Computed values

According to DFT (r2SCAN), the (01-12) surface of FeTi2(PO4)3 (No. 167) (terminated by half a plane of Fe, with O beneath) has a tensile surface stress τ averaged over in-plane directions of 0.5 N/m.
According to DFT (r2SCAN), the (100) surface of LaNi2As2 (No. 129) (LaNi2As2-terminated, with LaNi2As2 beneath) has a tensile surface stress τ averaged over in-plane directions of 2.4 N/m.
At the DFT (r2SCAN) level, the (110) surface of Ti3AlN (No. 221) (terminated by half a plane of Ti, with TiAlN beneath) shows a tensile surface stress τ averaged over in-plane directions of 1.2 N/m.
At the r2SCAN+rVV10 level, the (110) surface of Tl2PdSe2 (No. 55) (Tl-terminated, with Se and Tl beneath) shows a tensile surface stress τ averaged over in-plane directions of 0.8 N/m.
According to DFT (r2SCAN), the (010) surface of MgZnS2 (No. 33) (MgZnS2-terminated, with MgZnS2, pattern: 2 of 2 that end so beneath) has a tensile surface stress τ averaged over in-plane directions of 0.2 N/m.
According to DFT (r2SCAN), the (10-11) surface of Zr3C (R-3m) (ending in half a plane of Zr over Zr and C) has a tensile surface stress τ averaged over in-plane directions of 1.0 N/m.
At the DFT (r2SCAN) level, the (110) surface of B2 FeCo (No. 221) (FeCo-terminated, with FeCo beneath) shows a tensile surface stress τ averaged over in-plane directions of 2.5 N/m.
At the DFT (r2SCAN) level, the (100) surface of DyCrB4 (No. 55) (terminated by B (out of DyCrB2), with B, DyCrB (out of DyCrB2) and B beneath) shows a tensile surface stress τ averaged over in-plane directions of 1.0 N/m.
At the DFT (r2SCAN) level, the (100) surface of TiNi2Cu (No. 59) (TiNi2Cu-terminated, with TiNi2Cu beneath) shows a tensile surface stress τ averaged over in-plane directions of 2.0 N/m.
At the r2SCAN+rVV10 level, the (111) surface of vacancy-ordered double perovskite Cs2SnCl6 (CsCl3-terminated, with Sn beneath) shows a tensile surface stress τ averaged over in-plane directions of 0.1 N/m.
At the DFT (r2SCAN) level, the (010) surface of Ag3SbS4 (Pmn21) (ending in 2 S over 2 Ag) shows a tensile surface stress τ averaged over in-plane directions of 0.2 N/m.
According to DFT (r2SCAN), the (0001) surface of LaYNi2P2 (P-3m1) (ending in half a plane of La over NiP) has a tensile surface stress τ averaged over in-plane directions of 0.9 N/m.
According to DFT (r2SCAN), the (011) surface of Rh5Al6 (No. 71) (Al-terminated, with Rh and Al beneath) has a tensile surface stress τ averaged over in-plane directions of 0.9 N/m.
According to r2SCAN+rVV10, the (001) surface of Cd3ZnTe4 (No. 121) (terminated by half a plane of Cd, with 2 Te beneath) has a tensile surface stress τ averaged over in-plane directions of 0.2 N/m.
At the DFT (r2SCAN) level, the (001) surface of CuMg2(PO4)2 (No. 2) (O-terminated, with O and Mg beneath) shows a tensile surface stress τ averaged over in-plane directions of 0.5 N/m.
According to DFT (r2SCAN), the (0001) surface of NbP (No. 187) (terminated by half a plane of P, with Nb beneath) has a tensile surface stress τ averaged over in-plane directions of 2.3 N/m.
According to DFT (r2SCAN), the (100) surface of Mg3PtO2(BO3)2 (No. 12) (O-terminated, with Mg, O and B beneath) has a tensile surface stress τ averaged over in-plane directions of 2.1 N/m.
According to DFT (r2SCAN), the (10-10) surface of V3C2 (No. 167) (terminated by half a plane of V3C2, with V3C2 beneath) has a tensile surface stress τ averaged over in-plane directions of 1.2 N/m.
According to DFT (r2SCAN), the (110) surface of tetragonal trirutile CrTa2O6 (terminated by 3 O, with Cr2Ta4O6 beneath) has a tensile surface stress τ averaged over in-plane directions of 0.8 N/m.
At the DFT (r2SCAN) level, the (10-14) surface of TaNbC2 (No. 166) (TaNbC2-terminated, with TaNbC2 beneath) shows a tensile surface stress τ averaged over in-plane directions of 3.1 N/m.
At the DFT (r2SCAN) level, the (101) surface of CoIr3 (I4/mmm) (ending in half a plane of Co over Ir) shows a tensile surface stress τ averaged over in-plane directions of 2.1 N/m.
At the DFT (r2SCAN) level, the (001) surface of Ti6Mo2Zn (No. 12) (terminated by half a plane of Zn, with Ti beneath) shows a tensile surface stress τ averaged over in-plane directions of 1.2 N/m.
According to DFT (r2SCAN), the (111) surface of TiW (No. 227) (Ti-terminated, with W beneath) has a tensile surface stress τ averaged over in-plane directions of 2.4 N/m.
According to DFT (r2SCAN), the (001) surface of CaMn2Bi2 (No. 11) (Bi-terminated, with Mn beneath) has a tensile surface stress τ averaged over in-plane directions of 0.1 N/m.
According to DFT (r2SCAN), the (11-1) surface of LaCuS2 (P21/c) (ending in S over Cu) has a tensile surface stress τ averaged over in-plane directions of -0.4 N/m.
At the DFT (r2SCAN) level, the (10-11) surface of rhombohedral Al4C3 (Al-terminated, with C, Al and C beneath) shows a tensile surface stress τ averaged over in-plane directions of 0.4 N/m.
At the DFT (r2SCAN) level, the (001) surface of Sr2CoO4 (No. 139) (O-terminated, with Sr beneath) shows a tensile surface stress τ averaged over in-plane directions of 1.4 N/m.
According to DFT (r2SCAN), the (111) surface of Sc3AlO (Pm-3m) (ending in half a plane of O over Sc3Al) has a tensile surface stress τ averaged over in-plane directions of 0.5 N/m.
At the DFT (r2SCAN) level, the (100) surface of LaPdGa (No. 62) (Pd-terminated, with Ga beneath) shows a tensile surface stress τ averaged over in-plane directions of 0.5 N/m.
At the DFT (r2SCAN) level, the (100) surface of fcc Fe (No. 225) (Fe-terminated, with Fe beneath) shows a tensile surface stress τ averaged over in-plane directions of 2.3 N/m.
According to DFT (r2SCAN), the (103) surface of NdCo2B2 (No. 139) (Co-terminated, with NdB2 beneath) has a tensile surface stress τ averaged over in-plane directions of 1.1 N/m.
According to DFT (r2SCAN), the (0001) surface of ZrOs2 (P63/mmc) (ending in half a plane of Os over Zr) has a tensile surface stress τ averaged over in-plane directions of 1.6 N/m.